DFT results

Task: estimate the GGA-PBEsol result for a nanosheet of Mo₂SeS₂Te.
Answer: E_mix (reference: Mo₂S₃Te and Mo₂Se₃Te sheets of the same type) -4.524 meV/atom